Computed values

Q: What does rSCAN give for orthorhombic Zr2SrBaO6 [Imm2, No. 44] (uniaxial strain ε = -2% along [100]) (remark: doubtful)?
A: The harmonic average of the effective mass of holes over crystal directions is 2.354 m_0.

Q: What does DFT (r2SCAN) give for titanite-type CaGe2O5 [C2/c, No. 15] (at 16 GPa)?
A: The harmonic average of the effective mass of holes over crystal directions is 2.685 m_0 and the 50th-percentile optical transition energy is 11.44 eV.

Task: estimate the optB88-vdW result for ZnAs2F12 [P-1] (remark: doubtful).
Answer: harmonic average of the effective mass of holes over crystal directions 5.896 m_0

Task: estimate the SCAN result for orthorhombic HCl [Pnma, No. 62] (at 6 GPa).
Answer: harmonic average of the effective mass of holes over crystal directions 1.059 m_0